{"formula": "RaAuSF", "sg": "No. 129", "xc": "PBEsol", "mean electron effective mass [m_e]": 0.18}
{"formula": "Y3GaAlSb5", "sg": "No. 160", "xc": "HSE06", "mean electron effective mass [m_e]": 0.08}
{"formula": "CsLaTe2", "sg": "No. 160", "xc": "r2SCAN", "mean electron effective mass [m_e]": 0.68}
{"formula": "CaAu2GeS4", "sg": "No. 23", "xc": "TASK", "mean electron effective mass [m_e]": 0.39}
{"formula": "Mn2F3I", "sg": "No. 8", "xc": "r2SCAN+D3(BJ)", "remark": "not the ground state; doubtful", "mean electron effective mass [m_e]": 0.44}
{"formula": "CsAcOSe", "sg": "No. 160", "xc": "PBEsol", "mean electron effective mass [m_e]": 0.35}
{"formula": "BeZnS2", "sg": "No. 31", "xc": "r2SCAN+SOC", "mean electron effective mass [m_e]": 0.40}
{"formula": "Mg3Zn3S2Se2Te2", "sg": "No. 1", "xc": "rMS-RPBEl", "mean electron effective mass [m_e]": 0.19}
{"formula": "Mg2Zn2S3Te", "sg": "No. 38", "xc": "HSE06", "mean electron effective mass [m_e]": 0.22}
{"formula": "MgSnP2O8", "sg": "C2/m", "xc": "r2SCAN", "mean electron effective mass [m_e]": 0.56}
{"formula": "CuAlSTe", "sg": "No. 24", "xc": "vdW-DF2", "mean electron effective mass [m_e]": 0.14}
{"formula": "PbHg2ZnTe4", "sg": "No. 160", "xc": "PBEsol", "mean electron effective mass [m_e]": 0.07}